DFT results

Compound, Symmetry, Method, Formation energy [eV per atom]
monoclinic WSeS, Pc, vdW-DF3-opt2, -0.7